ZrTi2N3 (C2/m), ordered variant in C2/m by PET-OMat-S (machine-learned potential) -> bulk elastic modulus 247 GPa
K2TaSbO6 (P4/mmm) by PET-MAD-S 1.6 (machine-learned potential) -> bulk elastic modulus 177 GPa